DFT results

DFT (PBEsol) gives a Ga-for-Al substitution (Ga_Al) in cubic Ba2WAlO6 (space group #225) (1 in 4) a near-Fermi-level density of states (DOS, window half-width ≈ 0.4 eV) of 0.447 states/eV per atom. DFT (r2SCAN) gives a neutral Ti interstitial in TiWP2 (space group P-3m1) (36-atom cell) a near-Fermi-level density of states (DOS, window half-width ≈ 0.4 eV) of 0.452 states/eV per atom. DFT (PBEsol) predicts that CeNi2As2 (space group P4/nmm) has a near-Fermi-level density of states (DOS, window half-width ≈ 0.4 eV) of 2.168 states/eV per atom. TM gives trigonal V4CP2N (space group #164) a near-Fermi-level density of states (DOS, window half-width ≈ 0.4 eV) of 0.623 states/eV per atom. DFT-LDA gives an Y-for-U substitution (Y_U) in hexagonal UCuSb (space group #194) (1 in 12) a near-Fermi-level density of states (DOS, window half-width ≈ 0.4 eV) of 1.652 states/eV per atom, a spin polarisation of the electronic states near the Fermi level of 25.69 %, a net spin magnetic moment per cell of 18.59 μB and a highest spin magnetic moment among all atomic sites of 1.888 μB. DFT (r2SCAN) gives a Ru-for-Rh substitution (Ru_Rh) in tetragonal ScRh2NiB (space group #123) (1 in 12) a near-Fermi-level density of states (DOS, window half-width ≈ 0.4 eV) of 0.410 states/eV per atom. DFT (r2SCAN) gives a Mo-for-Ta substitution (Mo_Ta) in trigonal Ta2WN3 (space group #157) (1 in 12) (remark: doubtful: the cells may differ in a second way, such as a distortion that only some of them made, so their differences needn't come from the stated change) a near-Fermi-level density of states (DOS, window half-width ≈ 0.4 eV) of 0.397 states/eV per atom. DFT (PBEsol) gives Y substituting for La in La2Cu3Ga4Al (space group P-4m2) (1 in 8) a near-Fermi-level density of states (DOS, window half-width ≈ 0.4 eV) of 0.453 states/eV per atom.